Computed values

r2SCAN meta-GGA run on MgO, Au_{Mg}, 1 of 16 replaced finished: total magnetization of the cell = 0.999 Bohr magnetons, maximum local spin moment = 0.522 Bohr magnetons
r2SCAN meta-GGA run on α-GeTe (R3m, rhombohedral), Cr_{Ge}, doped with 6.25% chromium finished: total magnetization of the cell = 4 Bohr magnetons, maximum local spin moment = 3.978 Bohr magnetons
DFT (PBEsol) run on Li2HgBr4 (P-42m, tetragonal), neutral V_{Li}, 28-atom simulation cell finished: total magnetization of the cell = 1 Bohr magnetons, maximum local spin moment = 0.151 Bohr magnetons
r²SCAN-L run on wurtzite BeO, Ge_{O}, 1 of 24 replaced finished: total magnetization of the cell = 2 Bohr magnetons, maximum local spin moment = 0.725 Bohr magnetons
r2SCAN meta-GGA run on As2Se3 (C2/m, monoclinic), Mn_{As} (6-fold site), 1 of 12 replaced finished: total magnetization of the cell = 4 Bohr magnetons, maximum local spin moment = 3.888 Bohr magnetons
DFT (PBEsol) run on KYO2 (P63/mmc), neutral K vacancy, 32-atom cell finished: total magnetization of the cell = 1 Bohr magnetons, maximum local spin moment = 0.079 Bohr magnetons
r²SCAN+rVV10 run on macedonite (PbTiO3), C_{O} (1-fold site), 1 of 18 replaced finished: total magnetization of the cell = 2 Bohr magnetons, maximum local spin moment = 0.923 Bohr magnetons
optB88-vdW run on MgTiO3 (P-1, triclinic), neutral V_{Ti}, 30-atom simulation cell finished: total magnetization of the cell = 4 Bohr magnetons, maximum local spin moment = 0.975 Bohr magnetons
r²SCAN+D3(BJ) run on 4H-SnS2 (P6_3mc, hexagonal), Cu_{Sn}, 1 of 8 replaced finished: total magnetization of the cell = 1 Bohr magnetons, maximum local spin moment = 0.269 Bohr magnetons
DFT (PBEsol) run on Ba2In2O5 (C2/m), K substituting for Ba, 25% K finished: total magnetization of the cell = 1 Bohr magnetons, maximum local spin moment = 0.494 Bohr magnetons
DFT-LDA run on CsNaC2 (Pbcm, orthorhombic), N_{C} (5-fold site), 1 of 16 replaced (remark: doubtful) finished: total magnetization of the cell = 0.000 Bohr magnetons, maximum local spin moment = 0.000 Bohr magnetons
r2SCAN meta-GGA run on chalcopyrite ZnSnP2, Ti_{Zn}, 1 of 8 replaced finished: total magnetization of the cell = 2 Bohr magnetons, maximum local spin moment = 1.247 Bohr magnetons
DFT (PBEsol) run on KPO2F2 (Pnma, orthorhombic), Si_{P}, 1 of 4 replaced finished: total magnetization of the cell = 1 Bohr magnetons, maximum local spin moment = 0.393 Bohr magnetons
r2SCAN meta-GGA run on In2Al2PSb3 (Pm, monoclinic), neutral V_{Sb} (site 1 of 3), 32-atom simulation cell (remark: doubtful) finished: total magnetization of the cell = 0.333 Bohr magnetons, maximum local spin moment = 0.036 Bohr magnetons
PBEsol+U run on Ca2SnO4 (Pbam, orthorhombic), Gd_{Ca}, 1 of 8 replaced (remark: doubtful) finished: total magnetization of the cell = 7.029 Bohr magnetons, maximum local spin moment = 6.859 Bohr magnetons
r2SCAN meta-GGA run on ZrTaO4 (P-1, triclinic), vanadium atom occupying a zirconium lattice site, 1 of 6 replaced (remark: doubtful) finished: total magnetization of the cell = 0.222 Bohr magnetons
rVV10 run on HfTe5 (Cmcm, orthorhombic), vanadium atom occupying a hafnium lattice site, 1 of 6 replaced (remark: doubtful) finished: total magnetization of the cell = 0.987 Bohr magnetons, maximum local spin moment = 1.238 Bohr magnetons
WC run on Ba3ZrFe2O9 (P-3m1), K substituting for Ba (site 2 of 2), 1 in 9 finished: total magnetization of the cell = 23 Bohr magnetons
r2SCAN meta-GGA run on CsRbHCl (R3m, rhombohedral), neutral V_{H}, 28-atom simulation cell finished: total magnetization of the cell = 1.001 Bohr magnetons, maximum local spin moment = 0.019 Bohr magnetons
r²SCAN+D3(BJ) run on orthorhombic MgGeN2, In_{Ge}, 1 of 8 replaced finished: total magnetization of the cell = 0.927 Bohr magnetons, maximum local spin moment = 0.207 Bohr magnetons
DFT (PBEsol) run on Zn3Ga2Si3N8 (Cmm2, orthorhombic), neutral V_{N} (next to 1 Ga, 1 Si and 2 Zn), 32-atom simulation cell (remark: doubtful) finished: total magnetization of the cell = 0.333 Bohr magnetons, maximum local spin moment = 0.037 Bohr magnetons
r2SCAN meta-GGA run on Ga6PAs5 (P31m, trigonal), neutral V_{As} (site 1 of 2), 36-atom simulation cell (remark: doubtful) finished: total magnetization of the cell = 0.250 Bohr magnetons, maximum local spin moment = 0.033 Bohr magnetons
r²SCAN+rVV10 run on CuB2SnO6 (P-1), F substituting for O (site 1 of 3), 1 in 18 finished: total magnetization of the cell = 2 Bohr magnetons, maximum local spin moment = 0.548 Bohr magnetons
r2SCAN meta-GGA run on M-YTaO4 (C2/c, monoclinic), Sr_{Ta}, 1 of 4 replaced finished: total magnetization of the cell = 3 Bohr magnetons
r2SCAN meta-GGA run on MgTl2SiSe4 (I-42m), Bi substituting for Se, 1 in 16 finished: total magnetization of the cell = 1 Bohr magnetons, maximum local spin moment = 0.294 Bohr magnetons
DFT (PBEsol) run on Ga5AlN4P2 (R3, rhombohedral), Fe_{Ga} (next to 4 N), 1 of 10 replaced finished: total magnetization of the cell = 5 Bohr magnetons, maximum local spin moment = 3.639 Bohr magnetons
r²SCAN+D4 run on Li2B2S5 (Cmcm, orthorhombic), Sb_{S} (site 1 of 3), 1 of 30 replaced finished: total magnetization of the cell = 1 Bohr magnetons, maximum local spin moment = 0.189 Bohr magnetons
DFT (PBEsol) run on AgCoF4 (P2/m), Zn substituting for Co, 1 in 4 finished: total magnetization of the cell = 3.003 Bohr magnetons, maximum local spin moment = 2.964 Bohr magnetons
DD-RSH-CAM run on La2Zr2O7 (Fd-3m, cubic), C_{O} (next to 4 La), 1 of 28 replaced finished: total magnetization of the cell = 2 Bohr magnetons, maximum local spin moment = 0.814 Bohr magnetons
MS0 run on Cd3AsCl2Br (Pm, monoclinic), neutral Cl_{i}, 28-atom simulation cell finished: total magnetization of the cell = 1 Bohr magnetons, maximum local spin moment = 0.183 Bohr magnetons
DFT-LDA run on ZnHfN2 (P3m1, trigonal), Ge_{N} (6-fold site), 1 of 18 replaced finished: total magnetization of the cell = 1 Bohr magnetons, maximum local spin moment = 0.359 Bohr magnetons
HSE06 hybrid DFT run on Yb2FeS4 (I4_1/amd, tetragonal), Co_{Fe}, 1 of 4 replaced (remark: 4f moments left out) finished: total magnetization of the cell = 13 Bohr magnetons, maximum local spin moment = 3.477 Bohr magnetons